crystal & space group & method & incompressibility [GPa] \\
\hline
CoPd3Ni4 & I4/mmm & PBEsol & 215 \\